Simulation summary

formula; space group; system; experiment; method; result
10H-carborundum; P3m1; under biaxial strain of +0.5% in the (10-10) plane; unstrained SiC (3C, F-43m): smallest direct gap = 6.0 eV (298 K); GGA-PBEsol; computed direct band gap 2.998 eV
InGaSc4N6; Cm; -; -; HSEsol+SOC; computed band gap E_g 2.57 eV